DFT results

1. tetragonal ordered BeCd0.5Hg0.5Te2 (I-4): WC (remark: doubtful: it includes the strain energy of another functional's geometry) heat of formation -0.3 eV per atom
2. triclinic KRbZrClI3Br2 (P1): GGA-PBEsol heat of formation -1.6 eV per atom
3. cubic Sr2AgZn (Fm-3m): GGA-PBEsol heat of formation -0.2 eV per atom
4. LuSbO4 (I41/a): GGA-PBEsol heat of formation -2.4 eV per atom
5. tetragonal La2RhCuC (P4/mmm): HSE heat of formation -0.4 eV per atom
6. monoclinic In2BNP2 (Cm): GGA-PBEsol heat of formation -0.1 eV per atom
7. tetragonal Ti3In (P4/mmm): r²SCAN heat of formation -0.1 eV per atom
8. cubic TiIrZnAl (F-43m): GGA-PBEsol heat of formation -0.7 eV per atom
9. rhombohedral Cs2RbNi3H9 (R-3m): GGA-PBEsol heat of formation -0.1 eV per atom
10. trigonal Ge2In2Te5 (P-3m1): HSE (remark: doubtful: it includes the strain energy of another functional's geometry) heat of formation -0.2 eV per atom
11. tetragonal BaAu3Ga (I4mm): r²SCAN+SOC heat of formation -0.6 eV per atom
12. CuAgHgSnS4 (I-4): HSE heat of formation -0.3 eV per atom